First-principles data

When orthorhombic VPd intermetallic [#51] is calculated with r2SCAN (remark: without LO-TO splitting), the maximum zone-center phonon frequency (no LO-TO splitting) is 236 1/cm. When rhombohedral molybdenum(III) oxide (Mo2O3) [#167] ([11-20] axis strained uniaxially by +1%) is calculated with r2SCAN (remark: without LO-TO splitting), the maximum zone-center phonon frequency (no LO-TO splitting) is 717 1/cm. We ran HSE06 on HfNiCuIn [F-43m] (-3% biaxial strain in the (001) plane) (remark: without LO-TO splitting) and found that its maximum zone-center phonon frequency (no LO-TO splitting) is 191 1/cm. When VReP2 [P-3m1] is calculated with HSE06 (remark: without LO-TO splitting), the maximum zone-center phonon frequency (no LO-TO splitting) is 475 1/cm. We ran LDA on trigonal Pb2In2STe4 [#164] (remark: without LO-TO splitting) and found that its maximum zone-center phonon frequency (no LO-TO splitting) is 193 1/cm. We ran HSE06 on tetragonal CaIrRuSn2 intermetallic [#119] (remark: without LO-TO splitting) and found that its maximum zone-center phonon frequency (no LO-TO splitting) is 246 1/cm. We ran MACE-MPA-0 (machine-learned potential) on Sc3GeSe2 [Immm] (-3% uniaxial strain along [100]) (remark: without LO-TO splitting) and found that its maximum zone-center phonon frequency (no LO-TO splitting) is 230 1/cm. We ran r2SCAN on cubic FrCdCl3 (francium cadmium chloride) [#221] (shear strain of +1.5% between the [110] and [001] directions) (remark: without LO-TO splitting) and found that its maximum zone-center phonon frequency (no LO-TO splitting) is 222 1/cm. We ran PBEsol on tetragonal Ag2HfZn3 intermetallic [#123] (remark: without LO-TO splitting) and found that its maximum zone-center phonon frequency (no LO-TO splitting) is 184 1/cm. When orthorhombic PtPdGeSi [#31] is calculated with MACE-MPA-0 (machine-learned potential) (remark: without LO-TO splitting), the maximum zone-center phonon frequency (no LO-TO splitting) is 340 1/cm. We ran r2SCAN on tetragonal Ti2Pt2NiCuAl2 [#115] ([001] axis strained uniaxially by -3%) (remark: without LO-TO splitting) and found that its maximum zone-center phonon frequency (no LO-TO splitting) is 356 1/cm. We ran PBEsol on Hf2Ru6B [Fm-3m] (remark: without LO-TO splitting) and found that its maximum zone-center phonon frequency (no LO-TO splitting) is 608 1/cm. We ran r2SCAN on rhombohedral ordered Ge0.8Sn0.2S0.2Se0.8 [#160] ([1-100] axis strained uniaxially by +0.75%) (remark: without LO-TO splitting) and found that its maximum zone-center phonon frequency (no LO-TO splitting) is 255 1/cm. We ran PET-OMat-S+D3(BJ) (machine-learned potential) on monoclinic Cu2ZnSiSSe3 [#8] ((001) in-plane biaxial strain of +0.8%) (remark: without LO-TO splitting) and found that its maximum zone-center phonon frequency (no LO-TO splitting) is 451 1/cm. We ran GFN1-xTB (tight binding) on rhombohedral ordered In0.8Al0.2P0.8Sb0.2 [#160] (remark: without LO-TO splitting) and found that its maximum zone-center phonon frequency (no LO-TO splitting) is 372 1/cm. We ran PBEsol on Lu2OSeF2 [R-3m] (on the lattice of La2OSeF2) (remark: without LO-TO splitting) and found that its maximum zone-center phonon frequency (no LO-TO splitting) is 510 1/cm. We ran PBEsol on rhombohedral PtNi2Si4 (platinum nickel silicide) [#166] (9 GPa) (remark: without LO-TO splitting) and found that its maximum zone-center phonon frequency (no LO-TO splitting) is 415 1/cm. We ran PBEsol on TaRuCo [P63/mmc] (at 9 GPa) (remark: without LO-TO splitting) and found that its maximum zone-center phonon frequency (no LO-TO splitting) is 286 1/cm. We ran HSE06 on orthorhombic ordered Ti0.5Hf0.5Ga0.5Al0.5 [#47] (in the unit cell of TiNbGaAl) (remark: without LO-TO splitting) and found that its maximum zone-center phonon frequency (no LO-TO splitting) is 341 1/cm. We ran r2SCAN on rhombohedral ordered Mg0.5Hg0.5Se0.5Te0.5 [#160] (remark: without LO-TO splitting) and found that its maximum zone-center phonon frequency (no LO-TO splitting) is 244 1/cm. When chalcopyrite cadmium tin arsenide ((100) in-plane biaxial strain of -0.5%) is calculated with PBEsol (remark: without LO-TO splitting), the maximum zone-center phonon frequency (no LO-TO splitting) is 224 1/cm. We ran N12 on KZn2BSe3Cl2 [R32] (remark: without LO-TO splitting) and found that its maximum zone-center phonon frequency (no LO-TO splitting) is 738 1/cm. We ran r2SCAN on tetragonal Ti4IrAg intermetallic [#123] (4 GPa) (remark: without LO-TO splitting) and found that its maximum zone-center phonon frequency (no LO-TO splitting) is 357 1/cm. We ran PBEsol on orthorhombic iron monoboride (FeB) [#63] (shear strain of +4.5% between the [100] and [001] directions) (remark: without LO-TO splitting) and found that its maximum zone-center phonon frequency (no LO-TO splitting) is 757 1/cm.